| crystal | symmetry | case | theory | remark | surface energy [J/m2] |
|---|---|---|---|---|---|
| Ti3B2 | P4/mbm | (221) surface | r2SCAN meta-GGA | - | 2.78 |
| Ti3InB | Pm-3m | (100) surface | r2SCAN meta-GGA | - | 1.99 |
| Cu16B15AsSe32 | I-4 | (100) surface | r2SCAN meta-GGA | perhaps lowered by a distortion | 0.57 |
| SrBi2 | P2_1/m | (11-2) surface | r2SCAN+rVV10 | - | 0.59 |
| Ca2MgCu2 | C2/c | (201) surface | r2SCAN meta-GGA | - | 0.79 |
| La4Ga6O15 | Ima2 | (011) surface | r2SCAN meta-GGA | - | 1.21 |
| antifluorite Rb2O | - | (111) surface | r2SCAN meta-GGA | - | 0.20 |
| Y8Sc18VN27 | C2/m | (111) surface | r2SCAN meta-GGA | - | 1.63 |
| NaGdBr4 | P2/c | (010) surface | r2SCAN+rVV10 | - | 0.22 |
| B2 IrAl | Pm-3m | (211) surface | r2SCAN meta-GGA | - | 2.35 |
| TiCuGa2 | P4/mmm | (100) surface | r2SCAN+rVV10 | - | 1.97 |
| Cr4Al | I4/m | (210) surface | r2SCAN meta-GGA | - | 2.58 |
| Ca2Pd2Pt2P3 | I-4m2 | (114) surface | r2SCAN meta-GGA | - | 1.02 |
| ScWSi | P-62m | (0001) surface | r2SCAN meta-GGA | - | 2.19 |
| CuMn2O5 | C2/c | (31-4) surface | r2SCAN+U+rVV10 | - | 1.42 |
| Nb2ReMn3 | P6_3/mmc | (11-20) surface | r2SCAN meta-GGA | - | 2.44 |
| SrGaSn | P6_3/mmc | (10-12) surface | r2SCAN meta-GGA | - | 0.78 |
| ThOs2Ge2 | I4/mmm | (001) surface | r2SCAN meta-GGA | - | 1.35 |
| CrGe2 | P6_222 | (11-21) surface | r2SCAN meta-GGA | - | 0.73 |
| CdNi2O4 | I4_1/amd | (103) surface | r2SCAN+U+rVV10 | - | 1.21 |
| SrPd3Cu2 | P6/mmm | (10-11) surface | r2SCAN+rVV10 | - | 1.68 |
| Zr15VO32 | P1 | (02-1) surface | r2SCAN meta-GGA | - | 1.33 |
| ThSc2Fe9 | R-3m | (01-18) surface | r2SCAN meta-GGA | - | 1.99 |
| Sc16Co24NiIr7 | C2/m | (20-1) surface | r2SCAN meta-GGA | - | 1.95 |
| KBi2CuS4 | Cmc21 | (001) surface | r2SCAN+rVV10 | - | 0.43 |
| Cs2GeO2 | P-1 | (010) surface | r2SCAN+rVV10 | - | 0.26 |
| Hf2CuSi4 | Cmcm | (061) surface | r2SCAN meta-GGA | - | 1.69 |
| Ta2CrRe | Fm-3m | (331) surface, non-spin-polarized | r2SCAN meta-GGA | - | 3.48 |
| TbNiZn | P-62m | (11-20) surface, non-spin-polarized | r2SCAN meta-GGA | - | 1.37 |
| La4Si3 | I-43d | (310) surface | DFT (PBEsol) | - | 1.07 |
| Cd3GaO4 | Pmn2_1 | (001) surface | r2SCAN meta-GGA | - | 0.69 |
| ZrNbPd6 | P4/mmm | (100) surface | r2SCAN meta-GGA | - | 1.74 |